formula  space group  method  remark  enthalpy of formation [eV/atom]
Pb2FeBiO6  C2/m  r2SCAN+rVV10  not the ground state; doubtful: it includes the strain energy of another functional's geometry  -1.26